## LiO2 in Immm, No. 71
r²SCAN results
electronic DOS in a window of about ±0.2 eV centered on the Fermi energy: 0.337 states/eV per atom
intraband plasma frequency ω_p (isotropic average): 3.401 eV
ρ_0λ averaged over transport directions: 15.88 10⁻¹⁶ Ω m²

## CaLaRh2 in Fm-3m, No. 225
optB88-vdW results
electronic DOS in a window of about ±0.2 eV centered on the Fermi energy: 0.534 states/eV per atom
average Fermi velocity: 5.222 10⁵ m/s

## ZnSn3 in I4/mmm, No. 139
rev-vdW-DF2 results
remark: doubtful
electronic DOS in a window of about ±0.2 eV centered on the Fermi energy: 0.488 states/eV per atom
average Fermi velocity: 11.38 10⁵ m/s

## MoCo2B4 in Immm
r²SCAN results
electronic DOS in a window of about ±0.2 eV centered on the Fermi energy: 0.256 states/eV per atom

## MoCuAl4 in P4/mmm, No. 123
WC results
electronic DOS in a window of about ±0.2 eV centered on the Fermi energy: 0.463 states/eV per atom

## IrRh3 in I4/mmm, No. 139
WC results
electronic DOS in a window of about ±0.2 eV centered on the Fermi energy: 1.182 states/eV per atom
average Fermi velocity: 4.941 10⁵ m/s

## Nb2Zn in I4/mcm, No. 140
r²SCAN results
electronic DOS in a window of about ±0.2 eV centered on the Fermi energy: 0.742 states/eV per atom
intraband plasma frequency ω_p (isotropic average): 3.820 eV
unscreened plasma energy in the basal plane: 3.393 eV
free-carrier plasma energy in the c direction: 4.556 eV
ρ_0λ averaged over transport directions: 12.27 10⁻¹⁶ Ω m²
product of resistivity and electron mean free path in the ab plane: 15.51 10⁻¹⁶ Ω m²

## rutile WO2 in P42/mnm
HSEsol+SOC results
electronic DOS in a window of about ±0.2 eV centered on the Fermi energy: 0.167 states/eV per atom

## BaCu2AsP in I4mm, on the lattice of BaRh2AsP
GGA-PBEsol results
electronic DOS in a window of about ±0.2 eV centered on the Fermi energy: 0.507 states/eV per atom
intraband plasma frequency ω_p (isotropic average): 4.359 eV
unscreened plasma energy in the basal plane: 4.716 eV
free-carrier plasma energy in the c direction: 3.540 eV
ρ_0λ averaged over transport directions: 14.69 10⁻¹⁶ Ω m²
product of resistivity and electron mean free path in the ab plane: 12.46 10⁻¹⁶ Ω m²

## TiRh2Al3 in Pm, No. 6
HSE06 results
electronic DOS in a window of about ±0.2 eV centered on the Fermi energy: 0.358 states/eV per atom

## Y3CoAl3Sn2 in P-62m, No. 189
HSE12s results
electronic DOS in a window of about ±0.2 eV centered on the Fermi energy: 0.206 states/eV per atom
isotropic shear modulus μ (Hill approximation): 61.94 GPa
Young's modulus E in the Hill approximation: 149.3 GPa
elastic stiffness c11: 142.5 GPa
elastic stiffness c12: 48.72 GPa
elastic stiffness c13: 52.88 GPa

## TiNiAl2 in P4/mmm, No. 123
LDA results
electronic DOS in a window of about ±0.2 eV centered on the Fermi energy: 0.580 states/eV per atom
average Fermi velocity: 4.009 10⁵ m/s

## ScTiW4 in F-43m, No. 216
HISS results
electronic DOS in a window of about ±0.2 eV centered on the Fermi energy: 0.690 states/eV per atom

## MgSn2Sb2 in Cmc2_1, No. 36
GGA-PBEsol results
electronic DOS in a window of about ±0.2 eV centered on the Fermi energy: 0.262 states/eV per atom
isotropic shear modulus μ (Hill approximation): 13.95 GPa
Young's modulus E in the Hill approximation: 37.07 GPa
Poisson's ratio from the Hill-averaged bulk and shear moduli: 0.329
longitudinal acoustic velocity (polycrystalline average): 2.991 km s⁻¹
polycrystalline transverse sound velocity: 1.511 km s⁻¹

## CsIn2 in Imma, No. 74
LDA results
electronic DOS in a window of about ±0.2 eV centered on the Fermi energy: 0.767 states/eV per atom

## TaNb2Mo5 in I4/mmm, -1.5% biaxial strain in the (001) plane, other dimensions held
HSE06 results
electronic DOS in a window of about ±0.2 eV centered on the Fermi energy: 0.438 states/eV per atom
strain-induced change in total energy: 14.47 meV atom⁻¹
average in-plane stress (σ_xx + σ_yy)/2 (tensile > 0): -9.878 GPa